{"formula": "the aqueous cleavage of the Si-N bond of Si(OH)3-NHSiF3 (a cluster model of silicon nitride) by HF", "case": "3 further explicit waters, etchant at 1 mol/L, associative path", "xc": "LC-ωPBE-D3(BJ)/SMD//B3LYP-D4", "remark": "this method missed its lab check; the change with temperature is unreliable; ωB97M-V's Si-N barriers are far below those from measured etch rates", "log10 of the Eyring rate constant per bond (s⁻¹) at 80 °C and 1 M etchant": 2.4}
{"formula": "NH2OH-induced Ge-O bond rupture in the Ge(OH)3-OGe(OH)3 cluster model of GeO2 in aqueous media with the reagent's O as the donor atom", "case": "associative pathway, 3 additional explicit waters, etchant concentration 1 mol/L", "xc": "LC-ωPBE-D3(BJ)/SMD//B3LYP-D4", "remark": "this method missed its lab check; the change with temperature is unreliable", "log10 of the Eyring rate constant per bond (s⁻¹) at 80 °C and 1 M etchant": 2.5}
{"formula": "aqueous cleavage of the Al-F bond of [AlF(H2O)4-F]⁺ by F⁻", "case": "explicit solvation by 3 further H2O, 1 mol dm⁻³ etchant, mechanism in which the metal first coordinates the new ligand", "xc": "LC-ωPBE-D3(BJ)/SMD//B3LYP-D4", "remark": "this method missed its lab check; the change with temperature is unreliable; ωB97M-V's barriers on metals are below measured ones", "log10 of the Eyring rate constant per bond (s⁻¹) at 80 °C and 1 M etchant": 3.7}
{"formula": "Si-O cleavage by aqueous HF/HCl in a Si(OSiH3)F2-OSiH3 cluster representing SiO2", "case": "3 additional explicit water molecules, 1 M preassociated etchant, associative pathway", "xc": "ωB97M-V/C-PCM//B3LYP-D4", "remark": "this method missed its lab check; the change with temperature is unreliable", "log10 of the Eyring rate constant per bond (s⁻¹) at 80 °C and 1 M preassociated etchant": 2.2}
{"formula": "the aqueous oxidation of the Si-H bond of Si(OH)F2-H by peracetic acid", "case": "3 further explicit waters, etchant at 1 mol/L, multistep oxidation", "xc": "r2SCAN-D4/SMD//B3LYP-D4", "remark": "this method missed its lab check; the change with temperature is unreliable", "log10 of the Eyring rate constant per bond (s⁻¹) at 80 °C and 1 M etchant": 4.3}
{"formula": "aqueous reaction in which H2SO4 breaks the Sn-O bond of the Sn(CH3)(OH)2-OSn(OH)2CH3 cluster (a model for a tin-oxo metal oxide resist)", "case": "with 3 extra waters treated explicitly, 1 mol L⁻¹ preassembled etchant, metal first coordinates the incoming group", "xc": "ωB97M-V/C-PCM//B3LYP-D4", "remark": "this method missed its lab check; the change with temperature is unreliable; the metal has fewer neighbors than in many solids, so may react far more easily than its film; the metal may hold too few waters; ωB97M-V's barriers on metals are below measured ones; forms with a further bridge, which can be much lower, were left out", "log10 of the Eyring rate constant per bond (s⁻¹) at 80 °C and 1 M preassociated etchant": 7.2, "log10 of the Eyring rate constant per bond (s⁻¹) at 160 °C and 1 M preassociated etchant": 8.3}
{"formula": "the aqueous cleavage of the Si-Si bond of SiH2(SiH3)-SiH3 (a cluster model of silicon) by water (helped by HF)", "case": "3 further explicit waters, etchant at 1 mol/L, direct path with no adduct", "xc": "LC-ωPBE-D3(BJ)/SMD//B3LYP-D4", "remark": "this method missed its lab check; the change with temperature is unreliable", "log10 of the Eyring rate constant per bond (s⁻¹) at 80 °C and 1 M etchant": -10.8}
{"formula": "peracetic acid oxidation of the Ge-H bond of GeF3-H in water", "case": "3 additional explicit water molecules, 1 M etchant, stepwise oxidation", "xc": "r2SCAN-D4/SMD//B3LYP-D4", "remark": "this method missed its lab check; the change with temperature is unreliable; ωB97M-V's barriers for Ge and SiGe are far above those from measured etch rates", "log10 of the Eyring rate constant per bond (s⁻¹) at 80 °C and 1 M etchant": 4.2}
{"formula": "aqueous cleavage of the Si-Si bond of SiH2-SiH2 in the ring SiH2(SiH2)4 (a cluster model of amorphous silicon) by F⁻", "case": "associative pathway, 3 additional explicit waters, etchant concentration 1 mol/L", "xc": "LC-ωPBE-D3(BJ)/SMD//B3LYP-D4", "remark": "this method missed its lab check; the change with temperature is unreliable", "log10 of the Eyring rate constant per bond (s⁻¹) at 80 °C and 1 M etchant": -3.5}
{"formula": "aqueous-phase HF attack cleaving the Sn–N linkage of the Sn(OH)3-NHSn(OH)3 cluster representing an oxidized tin nitride surface", "case": "explicit solvation by 3 further H2O, 1 mol dm⁻³ etchant, mechanism in which the metal first coordinates the new ligand", "xc": "PBE0-D3(BJ)/SMD//B3LYP-D4", "remark": "this method missed its lab check; the change with temperature is unreliable; the metal has fewer neighbors than in many solids, so may react far more easily than its film; the metal may hold too few waters; ωB97M-V's barriers on metals are below measured ones; forms with a further bridge, which can be much lower, were left out", "log10 of the Eyring rate constant per bond (s⁻¹) at 80 °C and 1 M etchant": 4.9}
{"formula": "aqueous reaction between H3PO4 and Ge(OH)3-Cl that breaks the Ge–Cl bond", "case": "associative pathway, 3 additional explicit waters, etchant concentration 1 mol/L", "xc": "ωB97M-V/C-PCM//B3LYP-D4", "remark": "this method missed its lab check; the change with temperature is unreliable", "log10 of the Eyring rate constant per bond (s⁻¹) at 80 °C and 1 M etchant": 7.0, "log10 of the Eyring rate constant per bond (s⁻¹) at 160 °C and 1 M etchant": 6.0}
{"formula": "water-induced Ge–O bond scission in aqueous Ge(OGeH3)(OH)2-OGeH3 (a molecular model of GeO2)", "case": "pure water, 3 explicit water molecules added, via the associative pathway", "xc": "LC-ωPBE-D3(BJ)/SMD//B3LYP-D4", "remark": "this method missed its lab check; the change with temperature is unreliable", "base-10 logarithm of the per-bond Eyring rate (s⁻¹) in neat water at 80 °C": 1.3, "base-10 logarithm of the per-bond Eyring rate (s⁻¹) in neat water at 160 °C": 1.6}
{"formula": "Si nitride Si-N scission by H3PO4 (Si(NH2)2F-N(SiH3)2 cluster, aqueous phase)", "case": "associative pathway, 3 additional explicit waters, etchant concentration 1 mol/L", "xc": "PBE0-D3(BJ)/SMD//B3LYP-D4", "remark": "this method missed its lab check; the change with temperature is unreliable; probably overstates the barrier, as another protonated group would leave first; ωB97M-V's Si-N barriers are far below those from measured etch rates", "log10 of the Eyring rate constant per bond (s⁻¹) at 80 °C and 1 M etchant": 6.6, "log10 of the Eyring rate constant per bond (s⁻¹) at 160 °C and 1 M etchant": 6.7}
{"formula": "splitting of Ge(OH)3-OSiH3 (model cluster for the oxide of SiGe) at its Ge–O bond with OH⁻ as the etchant in aqueous medium", "case": "associative pathway, 3 additional explicit waters, etchant concentration 1 mol/L", "xc": "ωB97M-V/C-PCM//B3LYP-D4", "remark": "this method missed its lab check; the change with temperature is unreliable", "log10 of the Eyring rate constant per bond (s⁻¹) at 80 °C and 1 M etchant": 8.2}
{"formula": "Si–C bond scission by water in the low-k SiOCH cluster model Si(OSiH3)(OH)2–CH3 under aqueous conditions", "case": "pure water, 3 explicit water molecules added, via the associative pathway", "xc": "PBE0-D3(BJ)/SMD//B3LYP-D4", "remark": "this method missed its lab check; the change with temperature is unreliable; a lower path may exist", "base-10 logarithm of the per-bond Eyring rate (s⁻¹) in neat water at 80 °C": -17.3, "base-10 logarithm of the per-bond Eyring rate (s⁻¹) in neat water at 160 °C": -13.4}
{"formula": "Ge–H bond oxidation in Ge(GeH3)3-H (germanium cluster model) by aqueous peracetic acid (PAA)", "case": "+3 explicit H2O, 1 M etchant, 1-step oxidation", "xc": "PBE0-D3(BJ)/SMD//B3LYP-D4", "remark": "this method missed its lab check; the change with temperature is unreliable; B3LYP-D4 and ωB97M-V disagree, so the saddle may be misplaced; ωB97M-V's barriers for Ge and SiGe are far above those from measured etch rates", "log10 of the Eyring rate constant per bond (s⁻¹) at 80 °C and 1 M etchant": -1.7}
{"formula": "Ti–O bond cleavage in Ti(OH)3-OTi(OH)3 (a cluster model of TiO2) by HF2⁻ in aqueous solution", "case": "explicit solvation by 3 further H2O, 1 mol dm⁻³ etchant, mechanism in which the metal first coordinates the new ligand", "xc": "ωB97M-V/C-PCM//B3LYP-D4", "remark": "this method missed its lab check; the change with temperature is unreliable; the metal has fewer neighbors than in many solids, so may react far more easily than its film; the metal may hold too few waters; ωB97M-V's barriers on metals are below measured ones; forms with a further bridge, which can be much lower, were left out", "log10 of the Eyring rate constant per bond (s⁻¹) at 80 °C and 1 M etchant": 5.3}
{"formula": "the aqueous cleavage of the Sb-O bond of Sb(OH)2-OSb(OH)2 (a cluster model of the native oxide of a III-V compound of Sb) by water", "case": "3 further explicit waters, in pure water, associative path", "xc": "LC-ωPBE-D3(BJ)/SMD//B3LYP-D4", "remark": "this method missed its lab check; the change with temperature is unreliable", "base-10 logarithm of the per-bond Eyring rate (s⁻¹) in neat water at 80 °C": 0.5, "base-10 logarithm of the per-bond Eyring rate (s⁻¹) in neat water at 160 °C": 1.0}
{"formula": "oxidative reaction between the HO2⁻ ion and the Si–H bond of Si(GeH3)F2–H (model cluster for SiGe) in aqueous medium", "case": "3 additional explicit water molecules, 1 M etchant, stepwise oxidation", "xc": "ωB97M-V/C-PCM//B3LYP-D4", "remark": "this method missed its lab check; the change with temperature is unreliable; probably too high, as this functional overestimates saddles with a long O-O bond", "log10 of the Eyring rate constant per bond (s⁻¹) at 80 °C and 1 M etchant": 0.8}
{"formula": "aqueous cleavage of the Si-Cl bond of Si(SiH3)3-Cl (a cluster model of silicon after a halogen's etch) by water (helped by F⁻)", "case": "3 extra explicit H2O, [etchant] = 1 M, direct route, no adduct", "xc": "PBE0-D3(BJ)/SMD//B3LYP-D4", "remark": "this method missed its lab check; the change with temperature is unreliable; rough, as its top isn't a saddle", "log10 of the Eyring rate constant per bond (s⁻¹) at 80 °C and 1 M etchant": 4.3}
{"formula": "cleavage of the Si–Si bond in the Si cluster model SiH(OH)2-SiH3 by HF in water", "case": "associative pathway, 3 additional explicit waters, etchant concentration 1 mol/L", "xc": "ωB97M-V/C-PCM//B3LYP-D4", "remark": "this method missed its lab check; the change with temperature is unreliable", "log10 of the Eyring rate constant per bond (s⁻¹) at 80 °C and 1 M etchant": 0.3}
{"formula": "aqueous cleavage of the Ge-Cl bond of Ge(OH)3-Cl by HF with H3O⁺", "case": "3 additional explicit water molecules, 1 M preassociated etchant, associative pathway", "xc": "r2SCAN-D4/SMD//B3LYP-D4", "remark": "this method missed its lab check; the change with temperature is unreliable", "log10 of the Eyring rate constant per bond (s⁻¹) at 80 °C and 1 M preassociated etchant": 4.9}
{"formula": "the aqueous cleavage of the Ge-H bond of GeH(GeH3)(OH)-H (a cluster model of germanium) by water", "case": "3 further explicit waters, in pure water, direct path with no adduct", "xc": "ωB97M-V/C-PCM//B3LYP-D4", "remark": "this method missed its lab check; the change with temperature is unreliable; ωB97M-V's barriers for Ge and SiGe are far above those from measured etch rates", "base-10 logarithm of the per-bond Eyring rate (s⁻¹) in neat water at 80 °C": -14.2, "base-10 logarithm of the per-bond Eyring rate (s⁻¹) in neat water at 160 °C": -10.8}
{"formula": "SiHF2-SiH3 + HO2⁻ reaction in water (Si–Si bond oxidation, silicon cluster model)", "case": "3 additional explicit water molecules, 1 M etchant, stepwise oxidation", "xc": "LC-ωPBE-D3(BJ)/SMD//B3LYP-D4", "remark": "this method missed its lab check; the change with temperature is unreliable; another path, with a much lower barrier, may be taken instead", "log10 of the Eyring rate constant per bond (s⁻¹) at 80 °C and 1 M etchant": 5.1}